Computed values

r2SCAN ΔSCF predicts that an O atom (neighbours Zn at 1.91 Å (which has 4 O), Zn at 1.94 Å (3 O), Zn at 2.00 Å (3 O), In at 2.16 Å (5 O); 2.59 Å from the defect) at an O vacancy holding one H (charge +1; as H on metal; the missing O was bonded to 1 In and 3 Zn; nearest metals Zn at 2.0 Å, Zn at 2.1 Å, In at 2.4 Å, Zn at 2.8 Å and Zn at 3.4 Å) in a-InZnO (In:Zn = 1:3) (remark: not checked against measurements; a learned potential made the glass; without the cell's charged background, about 0.2 eV higher per unit of positive charge) has a ΔE_B(O 1s) with respect to the pristine-film O average of 0.31 eV.
rev-vdW-DF2 gives the band of the bend of CH bonded to two C (the 7th highest in wavenumber of 9 such; one mode per cell) at the reacting site after the step N-H* + SiPh(OMe)3 → N-SiPh(OMe)2* + MeOH on (0001)-oriented β-Si₃N₄ with 6.0 NH₂ and 6.0 NH surface species per nm² (1.5 nm² supercell) (remark: such values missed their lab check in r2SCAN+rVV10; the product may have lower forms) a wave number (harmonic) of 835 1/cm.
DFT (PBEsol) gives wurtzite Al0.67Sc0.33N with Ca on 2.08% of the cation sites and Ti on 2.08% of the cation sites (stress-free, one quasi-random Al30Sc16TiCaN48 cell, uniform polarization reversal through the layered hexagonal structure) (remark: not checked against measurements) a polarization reversal barrier of 50.0 meV per formula unit, a ΔE between final and initial polarization states, E_final − E_initial, with dopants kept on their original sites of 9.3 meV per formula unit and a P_sp (half the switching charge along c) of 105.6 μC/cm².
HSE06 on r2SCAN geometries predicts that an O atom (bonded to 3 Ga; 2.84 Å from the defect) at interstitial H (charge -1; as H on metal; nearest metals Ga at 1.5 Å, Ga at 2.6 Å, Ga at 3.4 Å, Ga at 3.4 Å and Ga at 3.5 Å) in Ga₂O₃ in the amorphous phase (remark: such values missed their lab check; a learned potential made the glass; usually not the lowest form at this charge) has a C_Q(¹⁷O) of 5.10 MHz.
ωB97X-D3(BJ) predicts that the first-order saddle point along the gas-phase oxidative-addition pathway from Ru(CH₂CHCH₂)₂ + CH₃CH₂I to Ru(CH₂CHCH₂)₂(C₂H₅)I (singlet PES) has a breaking C–I bond length of 2.22 Å, a MBO(C–I) for the breaking bond of 0.86, a Ru-C distance (forming bond) of 2.24 Å, a Mayer bond order of the forming Ru-C bond of 0.32, a Ru-I distance (forming bond) of 2.71 Å and a Mayer bond order of the forming Ru-I bond of 0.49.
DD-RSH-CAM predicts that the Co interstitial in Al₄AsSb₃ [P4̄3m] (alloy with an ordered atomic arrangement) (remark: a lower state may be missing; spin-orbit coupling matters here, and is left out; a less sure level; may be too deep; less sure for a partly filled d or f shell; this method missed its lab check) has a (+/0) donor level above the valence band of 1.39 eV and a (+/0) donor level below the conduction band of 0.08 eV.
r2SCAN meta-GGA predicts that a S-for-Ta substitution in B1 tantalum carbide (remark: not checked against measurements) has a lowest principal value of the force dipole tensor (positive when it dilates the crystal) of -0.6 eV, an intermediate eigenvalue of the elastic dipole tensor (positive for lattice expansion) of -0.6 eV and a largest principal value of the elastic dipole tensor (positive for lattice expansion) of 3.9 eV.
r2SCAN+rVV10 gives the ligand transfer F* + HBr → Br* + HF, which hands Br to a top Al atom (originally bonded to 4 F and 2 O) on glassy AlOF (surface unit cell of 1.39 nm²) (remark: one site of one small amorphous model; the starting site has a lower form) a ΔE_ZPE for the barrier measured from the adsorbed state of 0.01 eV, a ΔZPE of the transition state relative to the separated reactants of 0.07 eV, a zero-point energy change upon adsorption prior to reaction of 0.06 eV and a ΔE_ZPE for the reaction, from isolated reactants to isolated products of 0.04 eV.
PBEsol on HSE06 geometries gives a Mg-for-Al substitution complexed with a Mg-for-Al substitution in w-aluminum nitride (charge +1, spin 3/2, about C1 symmetry, nucleus: Mg with 4 N at 1.97 to 2.12 Å, part of the defect, 2.09 Å from the atom with the most spin) (remark: not a gapped ground state in this method) a magnesium-25 quadrupole coupling constant eQV_zz/h of -12.5 MHz and a spin-up minus spin-down electron count in the atom's Voronoi cell of 0.034 electrons.
r2SCAN+rVV10 on r2SCAN geometries gives cleavage on the (111) plane of ZnTe [F-43m] (cut between atomic planes 2.65 Å apart, with Zn outermost on one side and Te on the other) (remark: not checked against measurements; may depend on the slab's thickness) a relaxed cleavage energy (sum over both faces, 1×1 cell) of 1.982 J m-2 and an ideal work of separation W_sep to create two unrelaxed surfaces of 2.18 J m-2.
ωB97X-D3(BJ) predicts that the gas-phase protolysis SiCl(CH3)3 + HBr → SiBrCl(CH3)2 + CH4 has a Si–C bond distance (reacting bond, first reactant) of 1.86 Å, a Mayer bond order of the reacting Si-C bond in the first reactant of 1.15, a net charge on the Si atom in reactant 1 by Hirshfeld partitioning of 0.39 e, a H–Br interatomic distance for the bond undergoing reaction in the second reactant of 1.42 Å and a Mayer bond order (MBO) of the reactive H–Br bond in the second reactant of 0.99.
r2SCAN on r2SCAN+rVV10 geometries predicts that the reaction Hf-O + NH3 → Hf-NH2 + H-O of one molecule with one Hf-O bond in amorphous Hf2Si2O5N2 (at one 2.03 Å bond picked as typical, with the attacked Hf bonded to 5 O and 1 N, and the leaving O to 1 Si and 2 Hf at angles of 84° and 131° to the bond) (remark: the same calculation in r2SCAN+rVV10 missed its lab check on reaction energies; a learned potential made the glass; other bonds change too; the search is unsure in glasses with a metal; the attacked bond doesn't fully break) has a reaction energy relative to the gas-phase molecule and the pristine glass (negative = exothermic) of 1.69 eV.
RPBE//r2SCAN+rVV10 predicts that the etch step *ZrCl3 + *O + HCl(g) → *ZrCl3-Cl + *O-H (HCl splitting its H-Cl bond; once the site has reacted with 3 HCl) on bare monoclinic ZrO2(001) (1.07 nm² cell) (remark: not checked against measurements; the surface is metastable, as it has a lower form) has an adsorption energy of the pre-reaction complex (negative if exothermic) of 0.09 eV.
PBE0-D3(BJ)//ωB97X-D3(BJ) gives the gas-phase ligand exchange AlH(CH3CH(CH3)O)(CH3) + SiH4 → AlH2(CH3CH(CH3)O) + SiH3CH3 (remark: not checked against measurements) a molar reaction enthalpy Δ_rH at T = 298 K of 6.3 kJ mol⁻¹.
r2SCAN+rVV10 gives the reaction Fe(CH3)* + Cl* + CH4(g) → Fe(CH3)2* + HCl(g) at a top Fe atom (originally bonded to 5 Cl) on (101̄4) facet of FeCl₂ (surface unit cell of 1.50 nm²) (remark: not checked against measurements; another spin state is close in energy; includes a rearrangement of the surface) a ΔE of ligand uptake of 2.28 eV.
r2SCAN with semicore states predicts that an O atom (bonded to 2 In, 1 Ga and 1 Zn at 1.86 to 2.34 Å) in a-InGaZnO (In:Ga:Zn = 1:4:1) (defect-free quenched configuration #4) (remark: such values missed their lab check; a learned potential made the glass) has a C_Q(¹⁷O) of -3.13 MHz.